At the ωB97X-D3(BJ) level, the gas-phase addition reaction between Nb((CH$_{3}$)$_{3}$CN)(N(CH$_{3}$)$_{2}$)3 and BH$_{3}$ that gives NbH(BH$_{2}$NC(CH$_{3}$)$_{3}$)(N(CH$_{3}$)$_{2}$)3 (remark: a species has a lower, rearranged form) shows a B-H distance (broken bond, in the product) of 3.15 Å, a B-H Mayer bond order (broken bond, in the product) of 0.00, a Nb-H distance (new bond in the product) of 1.75 Å, a Nb-H Mayer bond order (new bond in the product) of 0.97, a B-N distance (new bond in the product) of 1.37 Å and a B-N Mayer bond order (new bond in the product) of 1.34.